L12 Ni$_3$Ge, -3% biaxial strain in the (111) plane by hybrid DFT (HSE06) (remark: doubtful: the average over energy may be far from the value at the Fermi level itself, and can even change the other way) => density of states within about 0.2 eV of the Fermi energy 0.332 states/eV per atom